Simulation summary

Lu3ScC2Cl4 (Pm, No. 6) was studied in SevenNet-l3i5+D3(BJ) (machine-learned potential), where its E_form equals -1.70 eV atom⁻¹.
Within PBEsol, MnNi4 (I4/m) is found to have an E_form of -0.02 eV atom⁻¹.